Calculated properties

Formula  Symmetry  Case  Method  Remark  Result
zircon-type yttrium chromate(V)  -  (110) slab, 10.0 Å thin film  r²SCAN  -  DOS within ~0.2 eV of EF 0.411 states/eV per atom; spin polarization ratio near the Fermi energy 100 %; highest spin magnetic moment among all atomic sites 1.423 Bohr magnetons
FePt₂  I4/mmm  -  rVV10  -  DOS within ~0.2 eV of EF 0.814 states/eV per atom; mean Fermi velocity ⟨vF⟩ 4.674 10⁵ m/s; spin polarization ratio near the Fermi energy -13.18 %; highest spin magnetic moment among all atomic sites 2.875 Bohr magnetons
HfAg₄Zn₅  P4/mmm  (110) slab, 8.7 Å thin film  HSE06  doubtful  DOS within ~0.2 eV of EF 0.379 states/eV per atom
RhAuCuZn  F-43m  (110) surface, 6.4 Å film  PBEsol  -  DOS within ~0.2 eV of EF 0.502 states/eV per atom
VPd₂Zn  P4/mmm  (110) slab, 5.8 Å thin film  HSE03  -  DOS within ~0.2 eV of EF 0.615 states/eV per atom
YGeBi  Cmcm  (001) surface, 6.2 Å film  HSE06  doubtful  DOS within ~0.2 eV of EF 0.364 states/eV per atom
SrNiSi₂  R3m  (112̄0) slab, 3.9 Å thin film  r2SCAN+rVV10  -  DOS within ~0.2 eV of EF 0.617 states/eV per atom
Sc₅Pt₄Zn  P4/mmm  (110) slab, 9.4 Å thin film  HSE06  -  DOS within ~0.2 eV of EF 0.472 states/eV per atom
La₃Te₂S  P3̄m1  -  PBEsol  -  DOS within ~0.2 eV of EF 0.658 states/eV per atom; Voigt–Reuss–Hill shear modulus 29.98 GPa; Hill-averaged Young's modulus 78.52 GPa; elastic modulus C11 107.0 GPa; elastic modulus C12 36.53 GPa; elastic modulus C13 61.15 GPa
TiMo₄  R3̄m  (0001) slab, 9.1 Å thin film  PBEsol  -  DOS within ~0.2 eV of EF 0.787 states/eV per atom
YRuSi  P4/nmm  -  HISS  -  DOS within ~0.2 eV of EF 0.463 states/eV per atom
Sc₅PtIn₄  P4/mmm  -  PBEsol  -  DOS within ~0.2 eV of EF 0.838 states/eV per atom
NiCu₂Si  I4̄m2  (100) slab, 3.6 Å thin film  r²SCAN  doubtful  DOS within ~0.2 eV of EF 0.382 states/eV per atom
MgMnRhPt  F-43m  (110) surface, 6.5 Å film  r²SCAN  -  DOS within ~0.2 eV of EF 0.578 states/eV per atom; spin polarization ratio near the Fermi energy 25.53 %; highest spin magnetic moment among all atomic sites 4.093 Bohr magnetons
dinickel silicide  P6̄2m  (101̄0) slab, 16.6 Å thin film  HSE06  -  DOS within ~0.2 eV of EF 0.296 states/eV per atom
Hf₂Co₂In  P4/mbm  (100) slab, 3.5 Å thin film  HSEsol  -  DOS within ~0.2 eV of EF 0.553 states/eV per atom
MnNi3Ga2  P-3m1  (10-10) surface, 14.0 Å film  r²SCAN  -  DOS within ~0.2 eV of EF 0.509 states/eV per atom; spin polarization ratio near the Fermi energy -21.54 %; highest spin magnetic moment among all atomic sites 3.827 Bohr magnetons
Mg₃Rh₂NiIn₃  P6̄2m  (101̄0) slab, 6.5 Å thin film  PBEsol  -  DOS within ~0.2 eV of EF 0.499 states/eV per atom
CrZrCN  R3m  (112̄0) slab, 4.7 Å thin film  PBEsol  not the ground state  DOS within ~0.2 eV of EF 0.482 states/eV per atom; spin polarization ratio near the Fermi energy 9.44 %; highest spin magnetic moment among all atomic sites 1.672 Bohr magnetons
AgInSn₃  C2/m  (100) slab, 9.2 Å thin film  r²SCAN  doubtful  DOS within ~0.2 eV of EF 0.389 states/eV per atom
AuCrTe₂  R3̄m  (112̄0) slab, 5.9 Å thin film  HSE06  -  DOS within ~0.2 eV of EF 0.191 states/eV per atom; spin polarization ratio near the Fermi energy 99.13 %; highest spin magnetic moment among all atomic sites 3.710 Bohr magnetons
Co₃PdNi₂  P3m1  (112̄0) slab, 7.6 Å thin film  SOGGA  -  DOS within ~0.2 eV of EF 1.202 states/eV per atom; spin polarization ratio near the Fermi energy -75.01 %; highest spin magnetic moment among all atomic sites 1.976 Bohr magnetons
TiFeIrGa  F-43m  -  PBEsol  -  DOS within ~0.2 eV of EF 0.164 states/eV per atom; mean Fermi velocity ⟨vF⟩ 2.062 10⁵ m/s; Voigt–Reuss–Hill shear modulus 116.3 GPa; Hill-averaged Young's modulus 299.9 GPa; elastic modulus C11 371.8 GPa; elastic modulus C12 169.6 GPa
In₂AuCoSb₂  -  film with its surfaces parallel to the (112̄0) planes, approximately 9 Å thick, indexed in the ordered unit cell, with Ga on the outermost In sites  HSE06  -  DOS within ~0.2 eV of EF 0.351 states/eV per atom